First-principles data

Crystal & System & Theory & Remark & log rate (base 10, s⁻¹ per free site) with the gas at 1 Torr as the initial state, at 400 °C & log rate (base 10, s⁻¹ per free site) with the gas at 1 Torr as the initial state, at 600 °C & log rate (base 10, s⁻¹ per free site) with the gas at 1 Torr as the initial state, at 800 °C & log rate (base 10, s⁻¹ per free site) with the gas at 1 Torr as the initial state, at 1000 °C \\
\hline
clean Si(001)-(2×1) & reaction SiH2Cl2(g) → SiH2Cl* + Cl* (dissociative adsorption; the two halves go to the two atoms of one dimer) at whichever two nearby dimer atoms give the lowest path (bare Si and bare Si), 2.36 nm² cell & transition-state theory on RPBE//r2SCAN+rVV10 & r2SCAN+rVV10 missed its lab check on barriers & -1.0 & -0.4 & -0.1 & 0.2 \\